crystal, space group, method, remark, energy of mixing from LiNbO3 and LiBiO3 in the R-3 structure [meV/atom]
Li2NbBiO6, #146, MACE-MPA-0 (machine-learned potential), doubtful: the cell and its end members may not have kept one structure, 21.54